At the WC level, tetragonal HfFe<sub>2</sub>In (P4/mmm) (using the TiFe<sub>2</sub>In cell parameters) shows a magnetic moment of 0.2 μB/atom.
According to vdW-DF-cx, D03 Fe<sub>3</sub>Al has a magnetic moment of 1.5 μB/atom. Experiment gives it a saturation moment per atom of 1.3 μB.
At the PBEsol level, trigonal SnMn<sub>3</sub>STe<sub>3</sub> (P3m1) shows a magnetic moment of 1.9 μB/atom.
According to TM, triclinic Cr<sub>4</sub>Al<sub>11</sub> (P-1) has a magnetic moment of 0.3 μB/atom.
According to PBEsol, tetragonal Sc<sub>3</sub>CoPt<sub>2</sub> (P4/mmm) (under 8 GPa) (remark: doubtful) has a magnetic moment of 0.0 μB/atom.
According to WC, hexagonal Co<sub>3</sub>Ni (P-6m2) (under 8 GPa) has a magnetic moment of 1.3 μB/atom.
At the r2SCAN level, orthorhombic Eu<sub>2</sub>BiSb<sub>2</sub> (Immm) shows a magnetic moment of 2.7 μB/atom.
According to PBEsol, orthorhombic ZrCrRh<sub>2</sub> (Pmmm) has a magnetic moment of 0.0 μB/atom.
At the BEEF-vdW level, tetragonal Co<sub>3</sub>Rh<sub>5</sub> (P4/mmm) shows a magnetic moment of 0.7 μB/atom.
According to r2SCAN, hexagonal VSn<sub>2</sub> (P6<sub>4</sub>22) has a magnetic moment of 0.3 μB/atom.
At the r²SCAN+rVV10 level, monoclinic MnPt<sub>2</sub>Co<sub>3</sub> (C2/m) shows a magnetic moment of 1.8 μB/atom.
According to vdW-DF-C09, orthorhombic LaCoSi<sub>2</sub> (Cmcm) has a magnetic moment of 0.1 μB/atom.
At the LDA level, hexagonal Ni<sub>5</sub>Cu (P-6m2) (-0.75% equibiaxial strain in (0001)) shows a magnetic moment of 0.4 μB/atom.
At the rVV10 level, tetragonal LaCoGe (P4/nmm) (under biaxial strain of -2.25% in the (001) plane, other dimensions fixed) shows a magnetic moment of 0.1 μB/atom.
At the PBEsol+SOC level, GdMnTiSn2 (I-4m2) (remark: not the ground state; doubtful) shows a magnetic moment of 1.7 μB/atom.
At the PBEsol level, cubic MoNi<sub>7</sub> (Fm-3m) (-4.5% equibiaxial strain in (001)) shows a magnetic moment of 0.1 μB/atom.
At the r²SCAN+rVV10 level, rhombohedral MnAl<sub>2</sub>TiO<sub>6</sub> (R3) (under biaxial strain of +1% in the (0001) plane, other dimensions fixed) (remark: not the ground state) shows a magnetic moment of 0.5 μB/atom.
According to PBEsol+SOC, tetragonal Cs<sub>2</sub>VBr<sub>4</sub>I<sub>2</sub> (I4/mmm) (remark: doubtful: the cells may be in different spin or electronic states, so their differences needn't come from the stated change) has a magnetic moment of 0.1 μB/atom.
According to r2SCAN, orthorhombic MnFe<sub>8</sub>Pt<sub>2</sub>Pd (Amm2) (sheared by +2.25% between the [001] and [010] axes) (remark: not the ground state) has a magnetic moment of 2.4 μB/atom.
At the LDA level, tetragonal NbMnPd<sub>6</sub> (P4/mmm) (under 10 GPa) shows a magnetic moment of 0.6 μB/atom.
At the PBEsol+SOC level, monoclinic PbVO<sub>3</sub> (P2<sub>1</sub>/m) (FM spin arrangement) shows a magnetic moment of 0.2 μB/atom.
At the HISS level, monoclinic Co<sub>3</sub>RuAl<sub>2</sub> (Cm) (using the Co<sub>3</sub>NiAl<sub>2</sub> cell parameters) (remark: doubtful: the cell isn't fully relaxed) shows a magnetic moment of 0.8 μB/atom.
At the r2SCAN level, monoclinic Mn<sub>4</sub>P<sub>3</sub> (C2/m) shows a magnetic moment of 1.6 μB/atom.
According to r²SCAN-L, tetragonal TaMoCo (I4mm) has a magnetic moment of 0.7 μB/atom.
According to LDA, trigonal KMoOsO<sub>6</sub> (P312) has a magnetic moment of 0.2 μB/atom.
According to PBEsol, KSmO2 (R-3m) (+2.25% uniaxial strain along [11-20], other dimensions held) has a magnetic moment of 1.2 μB/atom.
According to PBEsol+SOC, tetragonal MnCoSn (I4mm) has a magnetic moment of 1.5 μB/atom. In the lab, MnCoSn (Ni2In type, P63/mmc) shows a saturation moment per atom of 0.7 μB.
According to r2SCAN, RhCo5Ir3 (Imm2) has a magnetic moment of 1.3 μB/atom.
According to BEEF-vdW, tetragonal UNi<sub>2</sub>B<sub>2</sub>C (I4/mmm) has a magnetic moment of 0.0 μB/atom.
At the HSE06 level, tetragonal Ni<sub>7</sub>Pd<sub>9</sub> (I4/mmm) (remark: doubtful: a reported test of magnetic order or of stability may not show what is said of it) shows a magnetic moment of 0.2 μB/atom.
At the HSE06 level, triclinic NaMnPO<sub>5</sub> (P-1) shows a magnetic moment of 0.0 μB/atom.
According to r2SCAN, cubic TiMnCo<sub>4</sub> (F-43m) (+3% equibiaxial strain in (001)) (remark: doubtful) has a magnetic moment of 1.5 μB/atom.